Relaxed structures from a DFT study of these cases:
- MoOF4 adsorbed on a full inhibitor layer of butanethiol (bound by BuSH → C4H9S* + ½ H2; 6.1 per nm²) on bare W(110)
- the reaction MoOF4 → MoOF3* + F* at a full inhibitor layer of butanethiol (bound by BuSH → C4H9S* + ½ H2; 6.1 per nm²) on bare W(110)
- the reaction MoOF4 → MoF4* + O* at a full inhibitor layer of butanethiol (bound by BuSH → C4H9S* + ½ H2; 6.1 per nm²) on bare W(110)
- the reaction [C4H9S]* + MoOF4 → F* + [C4H9S]MoOF3* at a full inhibitor layer of butanethiol (bound by BuSH → C4H9S* + ½ H2; 6.1 per nm²) on bare W(110)
- MoOF4 adsorbed on a full inhibitor layer of butanethiol (bound by BuSH → C4H9S* + ½ H2; 6.1 per nm²), less one molecule per cell, on bare W(110)
- the reaction MoOF4 → MoF4* + O* at a full inhibitor layer of butanethiol (bound by BuSH → C4H9S* + ½ H2; 6.1 per nm²), less one molecule per cell, on bare W(110)
- the reaction MoOF4 → MoOF4* (between the inhibitors) at a full inhibitor layer of butanethiol (bound by BuSH → C4H9S* + ½ H2; 6.1 per nm²), less one molecule per cell, on bare W(110)

They can include metastable forms and reference structures, such as a clean host or a free molecule. Learned potentials proposed many of the starting structures, and made any amorphous part.

A slab (C32F4H72MoOS8W84), relaxed in r2SCAN+rVV10 with the first 42 atoms held:
202
Lattice="12.9382 0 0 -5.9863 11.47 0 0 0 27.5" pbc="T T F"
W 3.862 0.273 6
W 11.586 0.819 6
W 6.373 1.365 6
W 1.159 1.912 6
W 8.883 2.458 6
W 3.669 3.004 6
W -1.545 3.55 6
W 6.179 4.096 6
W 0.965 4.643 6
W 8.69 5.189 6
W 3.476 5.735 6
W -1.738 6.281 6
W 5.986 6.827 6
W 0.772 7.374 6
W 8.497 7.92 6
W 3.283 8.466 6
W -1.931 9.012 6
W 5.793 9.558 6
W 0.579 10.104 6
W -4.635 10.651 6
W 3.09 11.197 6
W 0 0 8.235
W 7.724 0.546 8.235
W 2.51 1.092 8.235
W 10.235 1.639 8.235
W 5.021 2.185 8.235
W -0.193 2.731 8.235
W 7.531 3.277 8.235
W 2.317 3.823 8.235
W 10.042 4.37 8.235
W 4.828 4.916 8.235
W -0.386 5.462 8.235
W 7.338 6.008 8.235
W 2.124 6.554 8.235
W -3.09 7.101 8.235
W 4.635 7.647 8.235
W -0.579 8.193 8.235
W 7.145 8.739 8.235
W 1.931 9.285 8.235
W -3.283 9.832 8.235
W 4.441 10.378 8.235
W -0.772 10.924 8.235
W 3.684 2.984 10.444
W 3.862 0.263 10.466
W 11.592 0.81 10.494
W 6.373 1.358 10.453
W 1.158 1.908 10.472
W 8.875 2.463 10.452
W -1.554 3.539 10.507
W 6.168 4.098 10.454
W 0.97 4.636 10.49
W 8.681 5.188 10.458
W 3.474 5.73 10.46
W -1.754 6.285 10.466
W 5.988 6.82 10.459
W 0.762 7.355 10.517
W 8.483 7.926 10.453
W 3.269 8.465 10.472
W -1.931 9.008 10.454
W 5.779 9.554 10.477
W 0.575 10.09 10.496
W -4.627 10.631 10.459
W 3.106 11.207 10.487
W 7.74 0.589 12.61
W 7.499 3.28 12.623
W 2.331 3.735 12.605
W 9.983 4.379 12.644
W -3.121 7.104 12.61
W 4.605 7.59 12.649
W -0.752 10.915 12.648
W 6.944 11.414 12.615
W 2.541 1.082 12.658
W 5.012 2.193 12.667
W -0.161 2.748 12.691
W 4.827 4.915 12.66
W -0.542 5.387 12.722
W 7.284 6.016 12.66
W 2.107 6.535 12.732
W -0.61 8.163 12.708
W 7.157 8.771 12.681
W 1.902 9.315 12.715
W -3.274 9.832 12.677
W 4.386 10.331 12.746
W 10.196 1.643 12.764
O 1.09 7.894 13.867
S 12.006 1.26 14.412
S 1.195 4.848 14.404
S 9.013 2.977 14.515
S -1.65 6.799 14.535
S 0.913 10.777 14.482
S 4.517 3.519 14.684
S 6.84 7.397 14.655
S -3.771 11.169 14.686
F 4.331 10.446 14.815
Mo 4.592 8.409 15.097
H 6.711 3.604 15.739
H 8.977 7.402 15.716
H 10.698 4.243 15.757
H -0.07 8.149 15.811
H -1.579 11.292 15.771
H 8.537 0.325 15.884
C 9.644 4.024 15.948
H 9.079 4.957 15.883
F 2.865 8.638 15.877
H -1.734 8.78 15.896
C 3.408 0.174 16.037
C 7.462 0.188 16.02
H 6.965 1.162 15.989
H 3.423 1.267 16.043
C 5.723 3.962 16.03
H 2.781 5.64 15.969
C -1.115 7.882 15.982
C -0.448 1.703 16.135
H 0.639 1.808 16.076
H 5.723 5.052 16.057
C 1.707 5.472 16.075
F 4.436 6.767 16.107
C 8.005 7.767 16.05
H 8.034 8.854 16.116
H 1.225 6.444 16.179
H -0.89 2.682 16.325
F 5.742 9.212 16.453
H 6.538 11.166 16.883
H 1.863 3.545 17.002
H 10.985 0.473 17.055
C 12.063 0.653 17.133
H 9.908 2.304 17.212
C 9.411 3.279 17.249
C 1.387 4.513 17.197
H -0.807 6.174 17.244
H 1.652 9.892 17.204
H 0.308 4.325 17.254
C -1.331 7.135 17.281
H 0.082 10.682 17.335
C 1.161 10.866 17.271
H 5.466 2.312 17.401
H 8.343 3.064 17.354
C 5.241 3.384 17.351
H 4.148 3.462 17.401
H 7.852 6.092 17.405
H -2.393 6.894 17.398
H 6.442 7.134 17.384
C 7.533 7.14 17.353
H -2.915 10.001 17.391
C -3.088 11.082 17.355
H -4.176 11.203 17.402
H 8.7 0.32 18.428
H -1.952 4.209 18.386
H 0.234 8.115 18.379
C 7.624 0.13 18.52
H 4.609 0.224 18.527
H 6.921 4.125 18.488
C 9.904 4.052 18.47
C 1.878 5.067 18.533
H 9.459 5.053 18.474
H 2.961 5.218 18.482
H 5.513 5.155 18.524
C -0.839 7.928 18.488
H -3.801 7.978 18.542
H -1.314 8.915 18.494
H 7.679 8.941 18.483
C 3.516 0.282 18.579
C -0.515 1.073 18.554
H 7.147 1.116 18.575
H 0.572 1.204 18.629
H 3.277 1.352 18.552
C 5.828 4.107 18.56
C 8.044 7.912 18.565
H 1.446 6.062 18.69
H -0.946 2.058 18.769
H 6.381 10.543 19.386
C 11.947 0.061 19.586
H 1.958 3.161 19.569
H 4.873 11.426 19.555
C 1.519 4.154 19.698
H 10.005 2.336 19.799
C 9.577 3.341 19.777
H 0.437 4.021 19.774
H -0.649 6.227 19.823
C -1.119 7.214 19.805
H 1.865 9.848 19.772
C 1.363 10.818 19.797
H 5.743 2.438 19.949
H 8.497 3.239 19.908
C 5.41 3.478 19.882
H 6.499 7.273 19.941
C 7.591 7.302 19.884
H 0.292 10.633 19.923
C -2.959 11.144 19.887
H 4.323 3.479 19.989
H 7.952 6.275 19.992
H -2.192 7.07 19.955
H -2.685 10.088 19.958
H -4.048 11.202 19.964
H 12.229 0.355 20.6
H 9.967 3.891 20.636
H 1.875 4.558 20.648
H 5.829 4.019 20.733
H -0.735 7.782 20.655
H 7.956 7.876 20.739
H 1.714 11.357 20.68
H 3.454 0.188 20.751

A slab (C32F4H72MoOS8W84), relaxed in r2SCAN+rVV10 with the first 42 atoms held:
202
Lattice="12.9382 0 0 -5.9863 11.47 0 0 0 27.5" pbc="T T F"
W 3.862 0.273 6
W 11.586 0.819 6
W 6.373 1.365 6
W 1.159 1.912 6
W 8.883 2.458 6
W 3.669 3.004 6
W -1.545 3.55 6
W 6.179 4.096 6
W 0.965 4.643 6
W 8.69 5.189 6
W 3.476 5.735 6
W -1.738 6.281 6
W 5.986 6.827 6
W 0.772 7.374 6
W 8.497 7.92 6
W 3.283 8.466 6
W -1.931 9.012 6
W 5.793 9.558 6
W 0.579 10.104 6
W -4.635 10.651 6
W 3.09 11.197 6
W 0 0 8.235
W 7.724 0.546 8.235
W 2.51 1.092 8.235
W 10.235 1.639 8.235
W 5.021 2.185 8.235
W -0.193 2.731 8.235
W 7.531 3.277 8.235
W 2.317 3.823 8.235
W 10.042 4.37 8.235
W 4.828 4.916 8.235
W -0.386 5.462 8.235
W 7.338 6.008 8.235
W 2.124 6.554 8.235
W -3.09 7.101 8.235
W 4.635 7.647 8.235
W -0.579 8.193 8.235
W 7.145 8.739 8.235
W 1.931 9.285 8.235
W -3.283 9.832 8.235
W 4.441 10.378 8.235
W -0.772 10.924 8.235
W 3.684 2.984 10.446
W 3.864 0.264 10.467
W 11.591 0.809 10.491
W 6.374 1.358 10.454
W 1.158 1.908 10.469
W 8.876 2.463 10.453
W -1.553 3.539 10.506
W 6.168 4.098 10.454
W 0.971 4.636 10.488
W 8.682 5.188 10.458
W 3.473 5.731 10.46
W -1.752 6.286 10.468
W 5.988 6.82 10.459
W 0.763 7.354 10.517
W 8.485 7.926 10.453
W 3.269 8.465 10.471
W -1.931 9.008 10.455
W 5.778 9.553 10.476
W 0.575 10.09 10.496
W -4.627 10.631 10.461
W 3.106 11.207 10.486
W 7.741 0.59 12.609
W 7.501 3.28 12.624
W 2.327 3.735 12.604
W 9.985 4.379 12.645
W -3.119 7.105 12.611
W -0.75 10.915 12.648
W 6.943 11.414 12.611
W 2.543 1.084 12.658
W 5.012 2.195 12.67
W -0.164 2.743 12.684
W 4.828 4.914 12.663
W -0.534 5.383 12.724
W 7.285 6.015 12.659
W 2.109 6.535 12.731
W 4.608 7.589 12.651
W -0.61 8.162 12.709
W 7.16 8.771 12.682
W 1.903 9.314 12.713
W -3.274 9.834 12.68
W 4.387 10.331 12.746
W 10.2 1.643 12.765
O 1.092 7.894 13.867
S 12.011 1.256 14.414
S 1.205 4.853 14.409
S 9.017 2.975 14.514
S -1.647 6.79 14.534
S 0.919 10.776 14.48
S 4.534 3.524 14.692
S 6.855 7.399 14.655
S -3.749 11.176 14.694
F 4.322 10.445 14.811
Mo 4.61 8.411 15.099
H 6.737 3.596 15.729
H 8.993 7.4 15.713
H 10.695 4.249 15.761
H -0.072 8.146 15.812
H -1.548 11.26 15.766
H 8.534 0.344 15.88
H 9.067 4.943 15.898
F 2.877 8.617 15.869
H -1.74 8.764 15.908
C 3.449 0.168 16.032
C 7.464 0.183 16.023
H 6.945 1.146 16.005
H 3.489 1.261 16.028
C 5.755 3.966 16.025
C 9.644 4.016 15.953
H 5.766 5.056 16.044
H 2.8 5.674 15.952
C 8.024 7.775 16.046
C -1.115 7.871 15.985
C -0.422 1.723 16.125
H 0.662 1.844 16.051
C 1.731 5.491 16.07
F 4.469 6.777 16.126
H 8.06 8.863 16.098
H 1.236 6.457 16.18
H -0.876 2.698 16.312
F 5.773 9.242 16.425
H 6.611 11.197 16.895
H 1.925 3.567 16.995
H 11.041 0.47 17.064
C 12.115 0.676 17.137
H 9.943 2.295 17.207
C 9.424 3.258 17.248
C 1.437 4.529 17.197
H -0.783 6.161 17.239
H 1.704 9.879 17.187
H 8.36 3.019 17.35
H 0.362 4.325 17.267
C -1.321 7.114 17.28
H 0.117 10.628 17.335
C 1.19 10.839 17.267
H 5.5 2.33 17.414
C 5.28 3.403 17.355
H 4.187 3.486 17.413
H 7.856 6.114 17.413
H -2.379 6.858 17.396
H 6.46 7.174 17.392
C 7.551 7.166 17.355
H -2.914 10.015 17.4
C -3.052 11.102 17.359
H -4.136 11.258 17.415
H 8.714 0.32 18.426
H -1.964 4.218 18.396
H 0.23 8.114 18.382
C 7.644 0.101 18.522
H 4.674 0.187 18.515
H 3.386 1.365 18.541
C 9.895 4.036 18.475
H 6.972 4.149 18.47
H 9.427 5.027 18.482
C 1.935 5.089 18.527
H 5.566 5.182 18.512
H 3.015 5.259 18.463
C -0.84 7.908 18.492
H -3.767 7.984 18.535
H -1.332 8.887 18.503
H 7.73 8.973 18.472
C 3.585 0.287 18.573
C -0.468 1.12 18.552
H 7.141 1.073 18.593
H 0.614 1.283 18.622
C 5.88 4.134 18.553
C 8.077 7.938 18.56
H 1.488 6.076 18.691
H -0.927 2.094 18.757
H 6.503 10.603 19.418
C 12.025 0.106 19.596
H 2.058 3.182 19.556
H 4.957 11.425 19.556
C 1.606 4.168 19.694
H 1.937 9.807 19.747
H 10.033 2.319 19.799
C 9.58 3.313 19.778
H 0.526 4.018 19.784
H -0.618 6.205 19.818
C -1.107 7.182 19.804
C 1.412 10.764 19.79
H 8.502 3.182 19.901
C 5.474 3.516 19.883
H 6.524 7.336 19.942
C 7.615 7.345 19.884
H 0.347 10.551 19.921
C -2.903 11.177 19.889
H 5.804 2.475 19.955
H 4.388 3.523 20.003
H 7.958 6.311 19.997
H -2.177 7.016 19.952
H -2.687 10.108 19.958
H -3.986 11.295 19.982
H 12.284 0.428 20.607
H 9.95 3.87 20.641
H 1.967 4.573 20.641
H 3.55 0.198 20.746
H 5.905 4.061 20.726
H -0.735 7.753 20.657
H 7.994 7.916 20.734
H 1.757 11.298 20.678
